DFT results

- monoclinic Ga₂O₃, O-site Br, threefold (two octahedral Ga neighbors) O site, charge +1, no free-carrier scattering, 1e20 defects/cm³: HSE06 (partly with r2SCAN force constants) + T-matrix and Boltzmann transport (remark: the same calculation in r2SCAN missed its lab check on dopants that give free carriers; the longest shear waves are probably too slow) average phonon-defect scattering rate at 1 THz due to the mass difference only 0.069 ns⁻¹
- the reaction Ni(CH2CHCH2)(Cp)* → Ni(CH2CCH2)(Cp)* + H* on Si-terminated NiSi2(111) precovered with 5.2 H per nm², 1.15 nm² cell: optB88-vdW//rev-vdW-DF2 (remark: the same calculation in rev-vdW-DF2 missed its lab check on clean surfaces' barriers; the saddle is mainly another motion than the bond's breaking; the clean surface's value is doubtful) ETS(covered) − ETS(clean), both relative to the gas phase 0.47 eV